First-principles data

Task: estimate the HSE06 result for Ni1 P2 Si1 (112̄0) [P3m1, #156] (8.6 Å film) (remark: doubtful: it includes the strain energy of another functional's geometry).
Answer: surface energy 0.89 J/m2

Q: What does r²SCAN+rVV10 give for Al1 Nb1 Ni2 (110) [P4/mmm, #123] (17.6 Å film)?
A: The density of states N(E) averaged over approximately EF ± 0.2 eV is 0.631 states/eV per atom.

Task: estimate the r2SCAN result for a neutral H vacancy in BeH2 [I-42d] (48-atom cell).
Answer: M_tot per cell 1 μ_B and largest single-site spin moment (m_max) 0.057 μ_B

Task: estimate the r2SCAN result for As1 Cd1 Cs2 K2 P1 [R3m, #160].
Answer: computed band-gap energy 0.94 eV